Simulation summary

Q: What does LDA give for CaLaS<sub>2</sub> (No. 123)?
A: The ΔH<sub>f</sub> is -2.31 eV atom⁻¹.

Q: What does HSE06 give for CaAg<sub>2</sub>In (No. 139)?
A: The V/N is 22.0 A^3/atom.

Task: estimate the PBEsol+SOC result for YScSe2 (R-3m).
Answer: near-Fermi-level density of states (DOS, window half-width ≈ 0.2 eV) 0.554 states/eV per atom and mean carrier speed at the Fermi energy 6.250 10⁵ m/s

Task: estimate the r²SCAN result for CaBiS<sub>2</sub>Br (No. 12).
Answer: V/N 27.6 A^3/atom

Q: What does HISS+SOC give for Cs4TeSe (P4/mmm)?
A: The effective mass of electrons is 0.34 m0.

Task: estimate the PET-OMat-S (machine-learned potential) result for BaSrLaCa<sub>3</sub> (No. 139).
Answer: isotropic shear modulus μ (Hill approximation) 8.04 GPa, Hill Young's modulus E<sub>H</sub> 20.43 GPa, highest zone-center phonon frequency of the computed cell 143.3 cm-1, mixing energy relative to BaSr<sub>2</sub>Ca<sub>3</sub> and BaLa<sub>2</sub>Ca<sub>3</sub> in the P4/mmm structure 26.18 meV per atom, Poisson's ratio ν<sub>H</sub> in the Hill approximation 0.270 and polycrystalline longitudinal sound velocity 2.965 km s⁻¹

Q: What does N12 give for RbHgScF<sub>6</sub> (No. 149)?
A: The lowest zone-center optical phonon frequency (negative if imaginary) is 54.13 cm-1.

Task: estimate the PET-OMat-S (machine-learned potential) result for ordered In<sub>0.25</sub>Ga<sub>0.75</sub>Y (No. 123).
Answer: C<sub>44</sub> 49.24 GPa, Poisson's ratio ν<sub>H</sub> in the Hill approximation 0.343, polycrystalline longitudinal sound velocity 3.940 km s⁻¹, polycrystalline transverse sound velocity 1.927 km s⁻¹ and Debye characteristic temperature from elastic data 223.9 K

Q: What does PET-OMAD-S (machine-learned potential) give for Hg<sub>4</sub>Zn<sub>2</sub>S<sub>3</sub>Se<sub>3</sub> (No. 156) (biaxially strained by -1.5% in the (0001) plane)?
A: The strain energy E<sub>s</sub> is 3.164 meV per atom and the mean in-plane stress σ<sub>∥</sub> (positive = tensile) is -1.369 GPa.

Q: What does MACE-MPA-0 (machine-learned potential) give for AlB<sub>2</sub>P<sub>2</sub>As (No. 44) (+1% (100) biaxial strain, out-of-plane dimension fixed)?
A: The strain energy E<sub>s</sub> is 2.170 meV per atom and the mean in-plane stress σ<sub>∥</sub> (positive = tensile) is 2.291 GPa.

Task: estimate the r²SCAN result for Ni<sub>4</sub>Au (No. 166) (at 8 GPa).
Answer: magnetic moment 0.58 Bohr magnetons per atom

Q: What does PBEsol give for Ca3PdAl3Ge2 (P-62m)?
A: The lowest zone-center optical phonon frequency (negative if imaginary) is 108.5 cm-1, the e-ph resistivity at room temperature (I ∥ ab) is 28.06 μΩ·cm, the phonon-limited resistivity along the c axis at room temperature is 39.78 μΩ·cm, the λ<sub>e</sub>-ph is 0.292 and the electronic mean free path ℓ at room temperature is 9.595 nm.